| Compound | Space group | Method | Result |
|---|---|---|---|
| GaTeCl | Pnnm | r2SCAN+rVV10 | larger of the average electron and hole effective masses 0.47 mₑ |
| Ag₄(PO₄)I | P2₁/m | r²SCAN | larger of the average electron and hole effective masses 1.50 mₑ |
| In₄S₃ | Pnnm | r²SCAN | larger of the average electron and hole effective masses 0.40 mₑ |
| Na2ZrO3 | C2/c | r2SCAN+rVV10 | larger of the average electron and hole effective masses 4.38 mₑ; heavier-to-lighter carrier mean effective mass ratio 3.11 |
| In2Se3 | Cc | r2SCAN+rVV10 | larger of the average electron and hole effective masses 0.72 mₑ |
| BaPb₂S₃ | C2/m | r2SCAN+rVV10 | larger of the average electron and hole effective masses 0.35 mₑ |
| CaSc₂O₄ | Pnma | r²SCAN | larger of the average electron and hole effective masses 2.23 mₑ; heavier-to-lighter carrier mean effective mass ratio 2.11 |
| NaSr₂SbO | Cmcm | r²SCAN | larger of the average electron and hole effective masses 0.61 mₑ |
| SnGeS₂ | Pmc2₁ | r2SCAN+rVV10 | larger of the average electron and hole effective masses 0.54 mₑ |
| Na₃SbSe₃ | P2₁3 | r²SCAN | larger of the average electron and hole effective masses 5.60 mₑ; heavier-to-lighter carrier mean effective mass ratio 3.66 |
| SrCa₂Sb₂ | P-3m1 | r2SCAN+rVV10 | larger of the average electron and hole effective masses 0.66 mₑ |
| I-Cu₂WSe₄ | - | r²SCAN | larger of the average electron and hole effective masses 2.11 mₑ |
| Tl₂HfSe₃ | P2₁/m | r2SCAN+rVV10 | larger of the average electron and hole effective masses 0.78 mₑ |
| RhSeCl | P6₃mc | r2SCAN+rVV10 | larger of the average electron and hole effective masses 1.90 mₑ |
| Sr₃SnS₄ | R3m | r²SCAN | larger of the average electron and hole effective masses 0.47 mₑ |
| AlSiP₃ | Pnma | r²SCAN | larger of the average electron and hole effective masses 0.47 mₑ |
| NaTaS₃ | Pnma | r²SCAN | larger of the average electron and hole effective masses 0.47 mₑ |
| Rb₂Cd₂Si₂O₇ | P-31m | r²SCAN | larger of the average electron and hole effective masses 2.25 mₑ; heavier-to-lighter carrier mean effective mass ratio 5.48 |
| double perovskite Ca₂InNbO₆ | - | r²SCAN | larger of the average electron and hole effective masses 4.56 mₑ; heavier-to-lighter carrier mean effective mass ratio 4.40 |
| Ba₄Sb₂O | Cmcm | r²SCAN | larger of the average electron and hole effective masses 0.40 mₑ |
| Li₅ReO₆ | P3₁12 | r²SCAN | larger of the average electron and hole effective masses 4.99 mₑ; heavier-to-lighter carrier mean effective mass ratio 1.85 |
| Ga₇Si₂P₇ | Pmm2 | r²SCAN | larger of the average electron and hole effective masses 0.44 mₑ |
| SrCa(TeO₃)₂ | P2₁/m | r²SCAN | larger of the average electron and hole effective masses 1.58 mₑ; heavier-to-lighter carrier mean effective mass ratio 1.15 |
| InTeCl | Pnnm | r2SCAN+rVV10 | larger of the average electron and hole effective masses 1.03 mₑ |